Calculated properties

| Formula | Space group | Case | Method | Remark | Result | observed |
|---|---|---|---|---|---|---|
| Co2AsTe2 | P63/mmc | sheet, 4 layers | LDA | - | work function 4.85 eV | - |
| MgAg2Cu (100) | I-4m2, tetragonal | d_slab = 5.9 Å | LDA | - | average DOS within approximately ±0.2 eV of the Fermi level 0.363 states/eV per atom | - |
| NbPo2H | R3m, rhombohedral | - | rev-vdW-DF2 | - | volume per atom 22.6 Å^3/atom | - |
| MgV4O8 | Pm, monoclinic | neutral oxygen vacancy (Vac_O) (site 5 of 8), supercell size: 26 atoms | r2SCAN+D3(BJ)-ATM | doubtful: the average over energy may be far from the value at the Fermi level itself, and can even change the other way | spin polarisation of the electronic states near the Fermi level 90.64 % | - |
| PdAsO4 | I41md | (110) surface, 4.6 Å film | PBEsol+DMFT | - | largest persistent d-electron local moment in the paramagnet 0.823 μB; instantaneous d-shell moment (maximum over sites) 1.227 μB | - |
| titanium trisulphide | Cmcm, orthorhombic | - | HISS | - | calculated energy gap 1.36 eV | TiS3 (P21/m): band gap = 1.3 eV |
| Li2TaNbO6 | Pmm2, orthorhombic | neutral antisite niobium on the tantalum sublattice (NbTa), 40-atom supercell, elemental reference states | HSE06 | doubtful: it includes the strain energy of another functional's geometry | E_form 0.52 eV | - |
| CaPd2GaGe | P4/nmm | (100) surface, 8.3 Å film | r2SCAN+rVV10+SOC | - | work function 3.90 eV | - |
| TiNiP | Pnma | Al substituting for Ni, 1 in 8 | MACE-MPA-0 (machine-learned potential) | - | ΔE_sub 1.50 eV | - |
| Co2BiO6 | P-31m, trigonal | - | r2SCAN | - | average DOS within approximately ±0.2 eV of the Fermi level 0.528 states/eV per atom; spin polarisation of the electronic states near the Fermi level -72.40 %; maximum local spin moment 0.450 μB | - |
| Pt2Ga3 | C2/m, monoclinic | - | r2SCAN+SOC | - | average DOS within approximately ±0.4 eV of the Fermi level 0.223 states/eV per atom | - |
| AgCuHgSiSe4 | I-4, tetragonal | indium-on-mercury substitution (InHg), 1 out of 4 | HSE06 | doubtful | total magnetic moment per cell 0.000 μB; maximum local spin moment 0.000 μB | - |
| TiCo6Al5 | Cmmm, orthorhombic | neutral antisite aluminum on the cobalt sublattice (AlCo) (next to 7 Al and 1 Ti), supercell size: 36 atoms | r2SCAN | doubtful: the cells may be in different spin or electronic states, so their differences needn't come from the stated change | average DOS within approximately ±0.4 eV of the Fermi level 0.391 states/eV per atom | - |
| rutile VO2 | P42/mnm | (110) surface, 9.6 Å film | PBEsol | - | γ_surf 0.57 J/m^2 | - |
| La2GeS5 | Pbam | (100) surface, 3.9 Å film | PBEsol | - | γ_surf 0.66 J/m^2 | - |
| ZnAlGaSe4 | Imma | - | r2SCAN | - | conduction-band effective mass 0.45 m_0 | - |
| Ge4SSe2Te | Pm, monoclinic | 2D form, 2L | HSE06 | doubtful | E_vac − E_CBM 3.29 eV | - |
| SrIrIn2Ga2 | Pmma | - | PBEsol | - | average DOS within approximately ±0.4 eV of the Fermi level 0.287 states/eV per atom; Voigt–Reuss–Hill shear modulus 44.14 GPa; polycrystalline Young's modulus (Hill) 110.8 GPa; isotropic Poisson ratio (VRH) 0.255; isotropic aggregate VP 3.977 km/s; isotropic aggregate VS 2.280 km/s | - |
| Nb3Au (110) | P4/mmm, tetragonal | d_slab = 4.8 Å | r2SCAN | doubtful | average DOS within approximately ±0.2 eV of the Fermi level 1.066 states/eV per atom | - |
| Rb2AgTaS4 | Fddd, orthorhombic | - | HSE06 | - | calculated minimum direct band gap 3.550 eV | - |
| CaPt2Ga2 | P4/nmm, tetragonal | - | PBEsol | - | volume per atom 18.3 Å^3/atom | - |
| CdGa2HfO6 | P-3m1, trigonal | - | HSE06 | - | ΔEf -2.16 eV/atom | - |
| CdZn3S3Te (010) | Cm, monoclinic | d_slab = 4.0 Å | HSE12s | - | E_vac − E_CBM 2.91 eV | - |
| Zn8AgSe9 | Cm, monoclinic | middle one of the dopant pairs | HSE06 | - | calculated largest spacing between adjacent energy levels near the Fermi level 2.111 eV; calculated highest occupied to lowest unoccupied eigenvalue gap 0.000 eV | - |
| MgLaNi2P2 | P-3m1, trigonal | - | LDA | doubtful: it includes the strain energy of another functional's geometry | ΔEf -0.96 eV/atom | - |
| Ba3NiO4 | R-3c, rhombohedral | lanthanum-on-barium substitution (LaBa), 1 out of 12 | r2SCAN | - | total magnetic moment per cell 7 μB; maximum local spin moment 1.396 μB | - |
| niobium(IV) oxide (001) | P2_1/c, monoclinic | d_slab = 10.1 Å | HSE06 | - | calculated minimum direct band gap 1.513 eV | - |
| Cd6S5Se | C2, monoclinic | - | r2SCAN | - | length of lattice vector a 13.24 Å; lattice parameter b 5.918 Å; lattice constant c 8.373 Å | - |
| MnFePt2Ni4 | Pmm2, orthorhombic | lead-on-platinum substitution (PbPt) (next to 4 Mn, 6 Ni and 2 Pt), 1 out of 8 | r2SCAN | - | length of lattice vector a 3.702 Å; lattice parameter b 3.743 Å; lattice constant c 7.297 Å; mean dopant-site bond length (CN = 12) 2.745 Å; relative change in volume per atom 2.023 % | - |
| Fe5Ag2Pt2Ni | Pmm2, orthorhombic | - | GAM | - | calculated energy gap 0.00 eV | - |
| Ca2LaGa6 | P6/mmm | - | PET-MAD-S 1.6 (machine-learned potential) | - | frequency of the lowest Γ-point optical mode (negative values denote imaginary frequencies) -29.64 cm-1 | - |
| Y3Sc2AlN6 | Cm, monoclinic | phosphorus-on-nitrogen substitution (PN) (next to 2 Al and 4 Y), P doping level: 16.7% | r2SCAN | - | calculated highest occupied to lowest unoccupied eigenvalue gap 0.000 eV | - |